At the RPBE level, PdNiGe2 (Pmn21, orthorhombic) (remark: doubtful: it includes the strain energy of another functional's geometry) shows a ΔE_f of -0.31 eV per atom.